First-principles data

At the r²SCAN level, Ba₇Sb₃N₂ (space group I4/mmm) shows an atomic volume of 35.4 A^3/atom.
At the optPBE-vdW level, Mg₄SnSiO₈ (space group P3m1) shows an electron band mass of 0.44 m_e.
At the RPA@r2SCAN level, V5IrSi2 (space group P-4m2) shows a formation energy per atom of -0.56 eV per atom.
At the GGA-PBEsol level, V₃Co₂ (space group P4/mmm) shows a density of electronic states g(E) within roughly 0.2 eV on either side of the Fermi level of 1.168 states/eV per atom, a spin polarisation of the electronic states near the Fermi level of 47.15 % and a largest single-site spin moment (m_max) of 1.278 Bohr magnetons.
According to HSE06+D3(BJ), AlSnTe₃ (space group P-31m) has a theoretical band gap Eg of 1.03 eV.
At the r²SCAN level, RuCu₄Au₄ (space group I4/mmm) shows a magnetic moment of 0.17 Bohr magnetons per atom.
At the HSE level, Ag₉Au (space group Pmmm) shows an atomic volume of 17.7 A^3/atom.
At the r2SCAN+rVV10 level, CdGeAl₂O₅ (space group P3m1) shows a theoretical density of 5.366 g/cc, a mean NN distance of 2.059 Å, a lattice constant a of 2.986 Å, a c of 12.78 Å and a mean distance d_avg of the 3 nearest atoms from the Al site of 1.834 Å.
At the GGA-PBEsol level, KGeVCl₆ (space group C2) (spins parallel) shows a theoretical band gap Eg of 0.19 eV.
At the GGA-PBEsol level, MgSc₂SiSe₆ (space group R-3) shows a formation energy per atom of -1.10 eV per atom.
According to r²SCAN, Al₄SiGeS₁₀ (space group P1) has a formation energy per atom of -0.90 eV per atom.
At the HSE level, Sr₂SnH₈ (space group C2/m) (-1% biaxial strain in the (001) plane) shows a lattice constant a of 9.784 Å, a unit-cell parameter b of 7.460 Å, a c of 4.626 Å, a theoretical density of 3.143 g/cc, a mean NN distance of 2.051 Å and a shortest bond length from H to its first coordination sphere of 1.777 Å.
According to SevenNet-l3i5 (machine-learned potential), NaIn₃P₂Te₂ (space group P-4m2) has an atomic volume of 32.4 A^3/atom.
According to MVS, BaCaRuGaO6 (space group F-43m) (remark: not the ground state; doubtful) has a mh* (harmonic average over directions) of 1.860 m_e.
According to PBE+U, Er3Gd2Sn2P (space group Amm2) has an atomic volume of 26.6 A^3/atom.
At the HSE06+D3 level, P₂TeSe₈ (space group C2/m) shows a theoretical band gap Eg of 0.87 eV.